Simulation summary

compound	case	theory	remark	result
amorphous Al$_{2}$O$_{3}$ surface with an OH density of 7.2 nm⁻²	MoO2Br2 adsorbed on a full inhibitor layer of (dimethylamino)trimethylsilane (bound by SiMe3(NMe2) + H* → SiC3H9* + C2H7N; 2.7 per nm²), less one molecule per cell,, 1.11 nm² cell, gas at 10 Pa	transition-state theory on HSE06-D3(BJ)//r2SCAN+rVV10	not checked against measurements; one patch of a glass that a learned potential made; the slab has a lower form; with estimated vibrations	log10 of the equilibrium fractional coverage by the intact molecule, ignoring reactions (400 °C) -1.3
amorphous Si$_{3}$N$_{4}$ with 4.3 NH$_{2}$ and 4.3 NH per 100 Å² of surface	(cyclopentadienyl)trimethoxohafnium adsorbed on a full inhibitor layer of acetic acid (bound by AcOH + NH2* → C2H3O2* + NH3; 4.3 per nm²), less one molecule per cell,, 1.16 nm² cell, gas at 10 Pa	transition-state theory on rev-vdW-DF2//r2SCAN+rVV10	not checked against measurements; one patch of a glass that a learned potential made; the slab has a lower form; with estimated vibrations	log10 of the equilibrium fractional coverage by the intact molecule, ignoring reactions (250 °C) -7.1
Cu$_{2}$O(100) surface bearing 5.6 bridging OH groups per nm², representing the native oxide of copper	(2,4-dimethylpentadienyl)(ethylcyclopentadienyl)ruthenium adsorbed, 1.43 nm² cell, gas at 10 Pa	transition-state theory on rev-vdW-DF2//r2SCAN+rVV10	not checked against measurements; crowded by its periodic images	log10 of the equilibrium fractional coverage by the intact molecule, ignoring reactions (250 °C) -6.0
amorphous HfO$_{2}$ surface with an OH density of 6.7 nm⁻²	(cyclopentadienyl)tris(dimethylamido)hafnium adsorbed on a full inhibitor layer of butylamine (bound by BuNH2 + OH* → C4H10N* + H2O; 4.2 per nm²), 1.19 nm² cell, gas at 10 Pa	transition-state theory on ωB97M-V//r2SCAN+rVV10	not checked against measurements; one patch of a glass that a learned potential made; with estimated vibrations	log10 of the equilibrium fractional coverage by the intact molecule, ignoring reactions (250 °C) -6.5
methylated amorphous SiO2 (a model of SiOCH), with 2.8 Si-CH3 and 1.4 OH per nm², carrying the product of O-H* + Ru(dmbd)(CO)3 → O-Ru(CO)3(dmbd·H)*	H2 adsorbed, 1.45 nm² cell, gas at 10 Pa	transition-state theory on optB88-vdW//r2SCAN+rVV10	not checked against measurements; one patch of a glass that a learned potential made; the slab may have a lower form	log10 of the equilibrium fractional coverage by the intact molecule, ignoring reactions (250 °C) -7.2
a-MoO$_{3}$ with 4.1 OH/nm² (Mo native oxide model)	tetrakis(dimethylamido)hafnium adsorbed on a full inhibitor layer of aniline (bound by aniline + OH* → C6H6N* + H2O; 2.7 per nm²), less one molecule per cell,, 1.46 nm² cell, gas at 10 Pa	transition-state theory on rev-vdW-DF2//r2SCAN+rVV10	not checked against measurements; one patch of a glass that a learned potential made; with estimated vibrations	log10 of the equilibrium fractional coverage by the intact molecule, ignoring reactions (250 °C) -3.4
bare molybdenum(110)	H2 adsorbed on a full inhibitor layer of acetylacetone (enol) (bound by Hacac → C5H7O2* + ½ H2; 3.3 per nm²), 1.54 nm² cell, gas at 10 Pa	transition-state theory on optB88-vdW//r2SCAN+rVV10	r2SCAN+rVV10 missed its lab check on layers' densities and losses	log10 of the equilibrium fractional coverage by the intact molecule, ignoring reactions (250 °C) -6.7
hydroxylated monoclinic ZrO2(-111), with 4.5 bridging OH per nm²	bis(ethylcyclopentadienyl)ruthenium adsorbed on a full inhibitor layer of butanethiol (bound by BuSH + OH* → C4H9S* + H2O; 3.0 per nm²), less one molecule per cell,, 1.33 nm² cell, gas at 10 Pa	transition-state theory on r2SCAN+rVV10	not checked against measurements; with estimated vibrations	log10 of the equilibrium fractional coverage by the intact molecule, ignoring reactions (250 °C) -4.9
bare TiN(100)	bis(ethylcyclopentadienyl)ruthenium adsorbed on a full inhibitor layer of 1,2,4-triazole (bound by triazole → C2H2N3* + ½ H2; 5.6 per nm²), less one molecule per cell,, 1.78 nm² cell, gas at 10 Pa	transition-state theory on optB88-vdW//r2SCAN+rVV10	not checked against measurements; with estimated vibrations	log10 of the equilibrium fractional coverage by the intact molecule, ignoring reactions (250 °C) -4.0
bare W(110)	Mo(CO)6 adsorbed on a full inhibitor layer of butyltrihydroxysilane (bound by Si(nBu)(OH)3 → SiC4H11O3* + ½ H2; 5.4 per nm²), less one molecule per cell,, 1.48 nm² cell, gas at 10 Pa	transition-state theory on rev-vdW-DF2//r2SCAN+rVV10	not checked against measurements; the reference layer relaxed to a lower form; with estimated vibrations	log10 of the equilibrium fractional coverage by the intact molecule, ignoring reactions (250 °C) -8.8
amorphous WO$_{3}$ with 4.1 OH/nm² (model of the native oxide on W)	bis(cyclopentadienyl)ruthenium adsorbed, 1.46 nm² cell, gas at 10 Pa	transition-state theory on HSE06-D3(BJ)//r2SCAN+rVV10	not checked against measurements; one patch of a glass that a learned potential made	log10 of the equilibrium fractional coverage by the intact molecule, ignoring reactions (250 °C) -5.3
bare Ru(0001)	tetrakis(tert-butoxo)hafnium adsorbed on a full inhibitor layer of 3-hexyne (bound by hexyne → C6H9* + ½ H2; 3.2 per nm²), 1.57 nm² cell, gas at 10 Pa	transition-state theory on rev-vdW-DF2//r2SCAN+rVV10	not checked against measurements; with estimated vibrations	log10 of the equilibrium fractional coverage by the intact molecule, ignoring reactions (250 °C) -9.7
bare copper(111)	tricarbonyl(trimethylenemethane)ruthenium adsorbed on a full inhibitor layer of 1,3-dimethylimidazol-2-ylidene (bound by IMe → C5H7N2* + ½ H2; 3.4 per nm²), 1.48 nm² cell, gas at 10 Pa	transition-state theory on rev-vdW-DF2//r2SCAN+rVV10	not checked against measurements; with estimated vibrations	log10 of the equilibrium fractional coverage by the intact molecule, ignoring reactions (250 °C) -10.9
amorphous TiO$_{2}$ surface with an OH density of 4.1 nm⁻²	MoCl5 adsorbed on a full inhibitor layer of aniline (bound by aniline + OH* → C6H6N* + H2O; 2.7 per nm²), 1.46 nm² cell, gas at 10 Pa	transition-state theory on optB88-vdW//r2SCAN+rVV10	not checked against measurements; its electronic state is in doubt; one patch of a glass that a learned potential made; with estimated vibrations	log10 of the equilibrium fractional coverage by the intact molecule, ignoring reactions (400 °C) -3.5
clean (001) surface of C54-TiSi$_{2}$	HfCl4 adsorbed on a full inhibitor layer of trimethoxy(propyl)silane (bound by Si(nPr)(OMe)3 → SiC5H13O2* + CH3O*; 1.3 per nm²), 1.57 nm² cell, gas at 10 Pa	transition-state theory on optB88-vdW//r2SCAN+rVV10	not checked against measurements; the slab has a lower form; with estimated vibrations	log10 of the equilibrium fractional coverage by the intact molecule, ignoring reactions (250 °C) -1.1
bare Ge(100) in the p(2×2) buckled-dimer reconstruction	SiHCl3 adsorbed, 1.28 nm² cell, gas at 10 Pa	transition-state theory on rev-vdW-DF2//r2SCAN+rVV10	this method missed its lab check on desorption	log10 of the equilibrium fractional coverage by the intact molecule, ignoring reactions (250 °C) -8.8
bare Si(100) in the p(2×2) buckled-dimer reconstruction	SiH3Cl adsorbed, 1.18 nm² cell, gas at 10 Pa	transition-state theory on optB88-vdW//r2SCAN+rVV10	not checked against measurements	log10 of the equilibrium fractional coverage by the intact molecule, ignoring reactions (250 °C) -6.6
bare cobalt(0001)	MoO2Cl2 adsorbed on a full inhibitor layer of ethanol (bound by EtOH → C2H5O* + ½ H2; 5.4 per nm²), 1.47 nm² cell, gas at 10 Pa	transition-state theory on rev-vdW-DF2//r2SCAN+rVV10	not checked against measurements; it binds more strongly between the inhibitors; rates may be too high at low temperature; the adsorbed precursor is ionized, so this holds only at about one per cell; with estimated vibrations	log10 of the equilibrium fractional coverage by the intact molecule, ignoring reactions (400 °C) -8.2